DFT results

[r2SCAN+rVV10] orthorhombic SmAsTe (Pnma, orthorhombic): formation enthalpy = -1.44 eV atom⁻¹
[r2SCAN+U] Ca6Ti6GeF40 (P-1): atomic volume = 16.3 Å^3/atom
[r2SCANh] LiCaBi (Pnma): calculated direct band gap = 1.33 eV, crystallographic density Dx = 5.46 g/cc
[r2SCAN+rVV10] Na3ScCl6 (P21/c): atomic volume = 22.9 Å^3/atom